Calculated properties

Formula & Space group & Case & Functional & Remark & Surface energy σ [J/m^2] & measured \\
\hline
ω-Ti & - & (11-20) face, 11.3 Å thick layer & PBEsol & - & 2.3 & Ti (phase not stated): mean surface energy 1.7 J/m² (high temperature, printed temperature unit doubtful) \\
Nb2CN & Imm2 & (100) surface, 7.4 Å film & SevenNet-0 (machine-learned potential) & - & 2.0 & - \\
PbCdTe₂ & R-3m & (11-20) face, 4.4 Å thick layer & MACE-MPA-0 (machine-learned potential) & - & 0.1 & - \\
CoCuGeSi & Pmc21 & (010) surface, 5.7 Å film & PET-OMat-S (machine-learned potential) & - & 1.3 & - \\
Cd₂SSe & P3m1 & (11-20) face, 4.3 Å thick layer & PET-OMAD-S (machine-learned potential) & - & 0.3 & - \\
HfZrS₄ & I-4m2 & (100) face, 5.1 Å thick layer & PBEsol & doubtful: it includes the strain energy of another functional's geometry & 0.3 & - \\
TaVO5 & P21/m & (010) surface, 3.7 Å film & PBEsol & - & 0.5 & - \\
ZrSiO4 & I41/amd & (110) surface, 4.7 Å film & PBEsol & - & 1.3 & - \\
GaAlTeO₆ & P-42₁m & (100) face, 9.1 Å thick layer & SevenNet-l3i5 (machine-learned potential) & - & 1.1 & - \\
ZrNiGe₂ & Pmn2₁ & (100) face, 7.9 Å thick layer & LDA & - & 1.5 & - \\
cubic AlP & - & (110) face, 7.7 Å thick layer & PBE & doubtful: it includes the strain energy of another functional's geometry & 0.9 & - \\
TiGe₂O₆ & C2 & (001) face, 17.3 Å thick layer & LDA & doubtful: it includes the strain energy of another functional's geometry & 0.6 & - \\
Heusler MnCo2Si & Fm-3m & (110) surface, 3.9 Å film & PBEsol & - & 2.5 & - \\
rock-salt ZrN & Fm-3m & (110) face, 11.2 Å thick layer & PBEsol & - & 2.9 & - \\
Sr2HfSnO6 & I4/m & (100) surface, 5.6 Å film & RPBE & doubtful: it includes the strain energy of another functional's geometry & 1.0 & - \\
AlW2 & Fmmm & (001) surface, 6.5 Å film & PET-OMAD-S (machine-learned potential) & - & 3.9 & - \\
hcp Al & - & (0001) face, 9.4 Å thick layer & PBEsol & doubtful: it includes the strain energy of another functional's geometry & 1.0 & Al (Fm-3m): mean surface energy 1.14 J/m² (at 23-32% of melting temperature, possibly oxidized surface, void annealing) \\
PtPdSe₂S₂ & P2₁/c & (001) face, 11.3 Å thick layer & PBE & doubtful: it includes the strain energy of another functional's geometry & 0.5 & - \\
rammelsbergite (NiAs₂) & - & (100) face, 4.7 Å thick layer & PBEsol & doubtful: it includes the strain energy of another functional's geometry & 1.6 & - \\
GeSiO₄ & Cmmm & (010) face, 9.2 Å thick layer & PBEsol & - & 1.2 & - \\
NiFe & R-3m & (11-20) face, 4.9 Å thick layer & PET-OMat-S (machine-learned potential) & - & 2.3 & - \\
AgInSn & Cm & (010) face, 8.5 Å thick layer & PET-OMat-S (machine-learned potential) & - & 0.2 & - \\
L10 PdNi & P4/mmm & (110) face, 5.6 Å thick layer & MEAM (force field) & - & 1.7 & - \\
CoCuAl & F-43m & (110) face, 5.9 Å thick layer & PBE & doubtful & 1.2 & - \\